Simulation summary

r2SCAN ΔSCF on r2SCAN+rVV10 geometries predicts that a surface Zr atom (bonded to 6 O, and to N of the adsorbate; 1.3 Å below the adsorbate-free surface's top heavy atom) beside intact adsorbed benzotriazole on hydroxylated monoclinic ZrO2(-111) surface (4.5 bridging OH/nm²) (adsorbed at an areal density of 0.75/nm²) (remark: its lab check passed, but had no case like this; at best metastable, as a reacted form is lower; a bond of the surface opens; less sure for a transition metal in a compound) has a ΔE_B(Zr 3d5/2) relative to the substrate line of 0.23 eV, a Zr 3d5/2 core-level shift excluding final-state screening, relative to the same line of the substrate of 0.20 eV and a final-state term of ΔE_B(Zr 3d5/2) relative to the substrate peak of 0.03 eV.